{"formula": "methylated amorphous SiO₂ with 2.8 × 10¹⁴ Si-CH₃/cm² and 1.4 × 10¹⁴ OH/cm² (SiOCH model)", "case": "reaction O-H* + TiBr4 → O-TiBr3* + HBr at a full inhibitor layer of (dimethylamino)trimethylsilane (bound by SiMe3(NMe2) + H* → SiC3H9* + C2H7N; 0.7 per nm²), 1.45 nm² cell", "xc": "r2SCAN+rVV10", "remark": "one patch of a glass that a learned potential made; the slab may have a lower form", "Bader charge of the reacting O atom at the transition state [e]": -1.41, "Bader charge of the reacting H atom at the transition state [e]": 0.43, "Bader charge of the reacting Ti atom at the transition state [e]": 1.98, "Bader charge of the reacting Br atom at the transition state [e]": -0.46}